{"compound": "MoO(HCl)NCl2* dissociation to MoONCl2* + HCl* on β-Mo2N(001) (Mo/N termination)", "method": "optB88-vdW//rev-vdW-DF2", "remark": "this method puts whole depositions too far uphill", "reaction energy E_rxn, non-interacting separate adsorbates [eV]": -0.27}
{"compound": "Mo(PF3)3* fragmentation step giving Mo(PF3)2* + PF3* on an Mo(110) slab", "method": "r2SCAN+rVV10//rev-vdW-DF2", "remark": "this method puts whole depositions too far uphill", "reaction energy E_rxn, non-interacting separate adsorbates [eV]": -1.05}
{"compound": "reaction Mo(C6H6)* → Mo(cyclo[CCHCHCHCHCH])* + H* on Si-terminated hexagonal MoSi2(10-11)", "method": "r2SCAN+rVV10//rev-vdW-DF2", "remark": "this method puts whole depositions too far uphill", "reaction energy E_rxn, non-interacting separate adsorbates [eV]": 0.16}
{"compound": "α-cristobalite SiO2(101) with 4.9 single silanols per nm²", "system": "reaction O-Hf(OMe)3* → O-HfH(OMe)2* + H2C=O (β-hydride elimination; following O-H* + Hf(OMe)4 → O-Hf(OMe)3* + MeOH; the grafted Hf is bonded to one O and one OH of the surface), 1.63 nm² cell", "method": "ωB97M-V//r2SCAN+rVV10", "remark": "not checked against measurements", "reaction energy to the separated products [eV]": 2.98, "surface reaction energy excluding product desorption [eV]": 2.24, "E_des of the gaseous product [eV]": 0.74}